| Formula | Case | Theory | Remark | Result |
|---|---|---|---|---|
| low-density non-crystalline InGaZnO4 (mass density 5.24 g/cm³) | O atom (bonded to 1 Ga and 2 Zn; 3.33 Å from the defect) at an O vacancy holding one H (charge +1; as H on metal; the missing O was bonded to 2 Ga and 2 Zn; nearest metals Ga at 1.8 Å, Ga at 1.9 Å, Zn at 2.6 Å, Zn at 3.3 Å and Zn at 3.6 Å) | LAK on r2SCAN geometries | such values missed their lab check; a learned potential made the glass | quadrupole coupling C_Q of ¹⁷O -3.13 MHz |
| a-In–Ga–Zn–O with cation ratio In:Ga:Zn = 1:2:1 | O atom (bonded to 2 In, 1 Ga and 1 Zn at 1.90 to 2.47 Å), defect-free, quenched sample 3 | DFT-r2SCAN | such values missed their lab check; a learned potential made the glass | quadrupole coupling C_Q of ¹⁷O 2.38 MHz; field-gradient asymmetry η 0.31 |
| amorphous ternary oxide containing indium and zinc in a mole ratio of 1 to 1 | O atom (bonded to 4 In; 3.70 Å from the defect) at an O vacancy (charge 0; the missing O was bonded to 3 In and 1 Zn; nearest metals Zn at 1.9 Å, In at 2.1 Å, In at 2.2 Å, In at 2.7 Å and Zn at 3.3 Å) | LAK on r2SCAN geometries | such values missed their lab check; a learned potential made the glass; the structure isn't a minimum in HSE06; it may ionize in a larger cell | quadrupole coupling C_Q of ¹⁷O 5.72 MHz |
| amorphous ternary oxide containing indium and gallium in a mole ratio of 3 to 1 | O atom (bonded to 2 In and 2 Ga; 3.43 Å from the defect) at interstitial H (charge -1; as a hydroxyl; nearest metals In at 2.6 Å, In at 2.7 Å, In at 2.8 Å, In at 2.9 Å and In at 3.1 Å) | HSE06 on r2SCAN geometries | such values missed their lab check; a learned potential made the glass; it may ionize in a larger cell; metals trap two of the electrons, and in HSE06 such forms are almost never as stable as charge +1 | quadrupole coupling C_Q of ¹⁷O 3.01 MHz |
| a-In–Ga–Zn–O with cation ratio In:Ga:Zn = 3:1:2 | O atom (bonded to 2 In, 1 Ga and 1 Zn; 3.81 Å from the defect) at interstitial H (charge +1; as a hydroxyl; nearest metals In at 2.4 Å, In at 2.6 Å, In at 2.8 Å, In at 2.9 Å and In at 3.4 Å) | DFT-r2SCAN | such values missed their lab check; a learned potential made the glass | quadrupole coupling C_Q of ¹⁷O 2.86 MHz; field-gradient asymmetry η 0.81 |
| a-In–Ga–Zn–O with cation ratio In:Ga:Zn = 5:1:3 | O atom (bonded to 3 In at 2.06 to 2.08 Å), defect-free, quenched sample 3 | DFT-r2SCAN | such values missed their lab check; a learned potential made the glass | quadrupole coupling C_Q of ¹⁷O 4.73 MHz; field-gradient asymmetry η 0.30 |
| a-In–Ga–Zn–O with cation ratio In:Ga:Zn = 1:3:2 | O atom (bonded to 2 Ga and 1 Zn at 1.85 to 1.92 Å) (the highest in coupling of 3 such), defect-free, quenched sample 7 | LAK on r2SCAN geometries | such values missed their lab check; a learned potential made the glass | quadrupole coupling C_Q of ¹⁷O 5.44 MHz |
| amorphous In-Zn oxide (In:Zn = 5:1) | O atom (bonded to 3 In and 1 Zn; 3.01 Å from the defect) at an O vacancy (charge 0; the missing O was bonded to 3 In; nearest metals In at 1.9 Å, In at 2.5 Å, In at 2.5 Å, In at 3.1 Å and In at 3.3 Å) | DFT-r2SCAN | such values missed their lab check; a learned potential made the glass; it may ionize in a larger cell | quadrupole coupling C_Q of ¹⁷O -2.80 MHz; field-gradient asymmetry η 0.88 |
| amorphous In-Ga-Zn oxide (In:Ga:Zn = 10:1:1) | O atom (bonded to 2 In and 1 Ga; 2.84 Å from the defect) at interstitial H (charge -1; as H on metal; nearest metals In at 1.8 Å, In at 2.1 Å, Ga at 2.9 Å, In at 3.6 Å and In at 3.7 Å) | HSE06 on r2SCAN geometries | such values missed their lab check; a learned potential made the glass; usually not the lowest form at this charge | quadrupole coupling C_Q of ¹⁷O 5.45 MHz |